- zinc monoxide (ZnO), (10-10) slab, ≈11 Å thick, Zn → Cu substitution at the outermost Zn sites: PBE net magnetic moment μ 0.09 μB/atom
- hexagonal WAsBr (space group P63mc), 2D sheet, 1-layer: PBE0@PBE calculated minimum direct band gap 2.139 eV